{"compound": "AuI2K3", "space_group": "I4/mmm", "method": "DFT-HSE06", "average electron effective mass [m₀]": 0.62}
{"compound": "AuO2Rh", "space_group": "P63/mmc", "method": "optB88-vdW", "average electron effective mass [m₀]": 0.53}
{"compound": "CdHg6S7", "space_group": "R3m", "method": "HISS", "average electron effective mass [m₀]": 0.09}
{"compound": "O8Pb3Zr", "space_group": "C222", "method": "DFT-r2SCAN", "average electron effective mass [m₀]": 0.28}
{"compound": "Ba4SrTe5", "space_group": "R-3m", "method": "DFT-PBEsol", "average electron effective mass [m₀]": 0.35}
{"compound": "Hg5S4Se", "space_group": "I-4", "method": "HLE17", "remark": "doubtful: the gap is so narrow that the bands may be inverted", "average electron effective mass [m₀]": 0.03}
{"compound": "AgAsLu2Se2", "space_group": "I-4m2", "method": "DFT-PBEsol", "average electron effective mass [m₀]": 0.86}
{"compound": "MgS4Se4Zn7", "space_group": "P3m1", "method": "DFT-r2SCAN", "average electron effective mass [m₀]": 0.17}
{"compound": "AlAuHf", "space_group": "F-43m", "method": "HLE17", "average electron effective mass [m₀]": 0.27}
{"compound": "HgPbSe2", "space_group": "R3m", "method": "r²SCAN+rVV10", "remark": "doubtful", "average electron effective mass [m₀]": 0.31}
{"compound": "Cd4MgSTe4", "space_group": "R3m", "method": "PBEsol+D3(BJ)", "average electron effective mass [m₀]": 0.08}
{"compound": "Ga4GeSi3Te4", "space_group": "Cm", "method": "r²SCAN+rVV10", "remark": "doubtful", "average electron effective mass [m₀]": 0.24}
{"compound": "Rb2Au2SeS3", "space_group": "Amm2", "method": "r²SCAN+rVV10", "average electron effective mass [m₀]": 0.65}
{"compound": "In8P7As", "space_group": "P3m1", "method": "r²SCAN+D4", "average electron effective mass [m₀]": 0.07}
{"compound": "Ge2HfO7Sn", "space_group": "C2", "method": "optPBE-vdW", "remark": "doubtful", "average electron effective mass [m₀]": 2.01}
{"compound": "TiSn3C4", "space_group": "P3m1", "method": "rSCAN", "average electron effective mass [m₀]": 0.67}
{"compound": "In2GaAlSb4", "space_group": "Pmm2", "method": "DFT-r2SCAN", "average electron effective mass [m₀]": 0.03}
{"compound": "Ba2Sr2AsBiO", "space_group": "Imm2", "method": "vdW-DF3-opt2", "average electron effective mass [m₀]": 0.21}
{"compound": "Al2Au2S3Se", "space_group": "C2", "method": "MGGAC", "average electron effective mass [m₀]": 0.50}
{"compound": "GePSbZn", "space_group": "Cc", "method": "GLLB-SC", "average electron effective mass [m₀]": 0.05}
{"compound": "H3KSi", "space_group": "P21/m", "method": "DFT-r2SCAN", "average electron effective mass [m₀]": 0.72}
{"compound": "Cl6KNaZr", "space_group": "I-4", "method": "MS-PBEl", "remark": "doubtful: it relaxed to a cell whose proportions differ from the given one's by over 8%", "average electron effective mass [m₀]": 3.05}
{"compound": "CsRhSe2", "space_group": "P-3m1", "method": "DFT-PBEsol", "average electron effective mass [m₀]": 0.37}
{"compound": "Mg2SeTe", "space_group": "R-3m", "method": "DFT-PBEsol", "average electron effective mass [m₀]": 0.24}
{"compound": "Mg3Se2Te2Zn", "space_group": "C2", "method": "DFT-PBEsol", "average electron effective mass [m₀]": 0.15}
{"compound": "NiSc2SiO6", "space_group": "R-3", "method": "DFT-r2SCAN", "remark": "doubtful", "average electron effective mass [m₀]": 4.72}
{"compound": "BeCdGeTe4", "space_group": "I-4", "method": "DFT-PBEsol", "average electron effective mass [m₀]": 0.30}
{"compound": "CuHgLiS4Si", "space_group": "I-4", "method": "DFT-PBEsol", "average electron effective mass [m₀]": 0.21}
{"compound": "HfN2O4Sc2Zr", "space_group": "C2", "method": "DFT-r2SCAN", "average electron effective mass [m₀]": 0.62}
{"compound": "NaAlSiO4", "space_group": "I-4", "method": "DFT-PBEsol", "average electron effective mass [m₀]": 0.48}
{"compound": "Ba2Ag5LaSe5S", "space_group": "Cm", "method": "BEEF-vdW", "average electron effective mass [m₀]": 0.25}
{"compound": "Bi2NbO8Ta", "space_group": "P2", "method": "DFT-PBEsol", "average electron effective mass [m₀]": 1.32}